{"formula": "Ga2Se2S", "sg": "Imm2", "xc": "r2SCAN+rVV10", "bulk modulus [GPa]": 38}